Computed values

ThSeS (space group Pnma) by r²SCAN+rVV10 → volume per atom 23.6 A^3/atom
YbRh2B2C (space group I4/mmm) by r²SCAN → net magnetic moment μ 0.00 Bohr magnetons per atom
LiCuSb (space group F-43m) by anisotropic Eliashberg theory in r²SCAN → Tc within anisotropic Migdal-Eliashberg theory at the r2SCAN level 0.0 K
YSiBr (space group P-3m1) by PBE → enthalpy of formation -1.24 eV per atom